## WMg3O6 (space group No. 14)
r²SCAN+U results
D_calc: 5.73 g/cm^3
E_hull (compound itself excluded from the hull): 63 meV atom⁻¹